Calculated properties

SevenNet-l3i5 (machine-learned potential) run on cubic perovskite KNiF3 (Pm-3m), -3% biaxial strain in the (001) plane finished: highest zone-center phonon frequency of the computed cell = 511.7 cm^-1, strain energy = 13.10 meV per atom, half-trace of the in-plane stress tensor (compression negative) = -5.559 GPa
MACE-MPA-0 (machine-learned potential) run on ordered Sn0.75Si0.25O2 (Pmm2) finished: highest zone-center phonon frequency of the computed cell = 798.3 cm^-1, total-energy difference E − E(ordered Immm) = 19.46 meV per atom
DFT-PBEsol run on MnFe2Al (I4/mmm), +1.5% biaxial (100) strain at constant perpendicular cell length finished: highest zone-center phonon frequency of the computed cell = 390.3 cm^-1, largest on-site spin moment = 2.151 μ_B, strain energy = 8.247 meV per atom, half-trace of the in-plane stress tensor (compression negative) = 7.720 GPa
DFT-PBEsol run on FeSbO4 (Cmmm), uniaxial [010] strain of -1.2% finished: highest zone-center phonon frequency of the computed cell = 689.1 cm^-1, largest on-site spin moment = 3.682 μ_B, strain energy = 1.162 meV per atom, tension-positive uniaxial stress = -2.814 GPa
PET-MAD-S 1.6 (machine-learned potential) run on In (C2/m) (remark: doubtful: it relaxed to a cell whose proportions differ from the given one's by over 8%) finished: highest zone-center phonon frequency of the computed cell = 116.9 cm^-1
PET-OMat-S (machine-learned potential) run on simple cubic Sn finished: highest zone-center phonon frequency of the computed cell = 110.2 cm^-1
DFT (LDA) run on InBPAs (Ima2) finished: highest zone-center phonon frequency of the computed cell = 614.1 cm^-1, total-energy difference E − E(ordered Pm) = -0.444 meV per atom
PET-OMAD-S+D3(BJ) (machine-learned potential) run on NaLiSe2 (P-3m1) finished: highest zone-center phonon frequency of the computed cell = 295.5 cm^-1, total-energy difference E − E(ordered P63/mmc) = -0.002 meV per atom
DFT-PBEsol run on MnSe (R-3m), +1% equibiaxial strain in (11-20) finished: highest zone-center phonon frequency of the computed cell = 171.8 cm^-1, largest on-site spin moment = 4.076 μ_B, strain energy = 1.563 meV per atom, half-trace of the in-plane stress tensor (compression negative) = 1.335 GPa
PET-MAD-S 1.6 (machine-learned potential) run on Ag2GaAlS4 (Ama2) finished: highest zone-center phonon frequency of the computed cell = 447.1 cm^-1, total-energy difference E − E(ordered I-4) = 103.0 meV per atom
DFT-PBE run on Pt finished: highest zone-center phonon frequency of the computed cell = 180.5 cm^-1
PBE+D3(BJ) run on CdO, freestanding sheet, strained +2.4% along both in-plane axes finished: highest zone-center phonon frequency of the computed cell = 435.9 cm^-1, strain energy = 13.60 meV per atom, average in-plane stress (tensile positive) = 1.696 N/m
EAM (force field) run on Cu (Fm-3m) finished: highest zone-center phonon frequency of the computed cell = 278.1 cm^-1
CHGNet 0.3.0 (machine-learned potential) run on ZnO (R-3m), using the NiO cell parameters finished: highest zone-center phonon frequency of the computed cell = 579.6 cm^-1
DFT-PBEsol run on CuTaO3 (R-3c) finished: highest zone-center phonon frequency of the computed cell = 831.4 cm^-1
MACE-MPA-0 (machine-learned potential) run on HTaO3 (R-3c) finished: highest zone-center phonon frequency of the computed cell = 1271 cm^-1